formula, symmetry, case, theory, remark, result
"SiO2(101) (α-cristobalite, 4.9 single silanols/nm²)", -, "reaction O-GaCl2* + H2O → O-GaCl(OH)* + HCl (co-reactant's ligand exchange; following O-H* + GaCl3 → O-GaCl2* + HCl; the grafted Ga is bonded to one O and one OH of the surface), in-plane supercell area of 1.63 nm²", r2SCAN+rVV10, -, highest occupied level of the slab relative to the vacuum level before the reaction -8.41 eV; energy of the slab's lowest unoccupied state relative to the vacuum level before reaction -2.22 eV; transition-state shift in the cell's outward dipole with respect to the surface before the reaction step 0.46 e Å
an extra O atom in amorphous Cu50Ta50, -, "mean over cells, at the highest saddle of the easiest endless path", DFT (r2SCAN), a learned potential made the glass, O–host nearest-neighbor distance 1.97 angstrom; CN(O) 4.3
surface reaction CH3O* → CH3* + O* on aluminum-terminated D023-ZrAl3(110), -, -, optB88-vdW//rev-vdW-DF2, not checked against measurements, reaction energy for separately adsorbed reactants and products -1.06 eV
V2N, P-31m, "F trapped at a vacancy of N, the lowest of the inequivalent N sites, F next to 6 V", DFT (r2SCAN), "rough, from a coarse k-mesh", relaxation volume 4.1 Å3